Simulation summary

monoclinic Hf2TeS3Cl4 [No. 8] | MACE-MPA-0 (machine-learned potential) (remark: doubtful: it includes the strain energy of another functional's geometry) | mixing energy relative to HfS2Cl2 and HfTe2Cl2 in the C2/m structure 14.88 meV per atom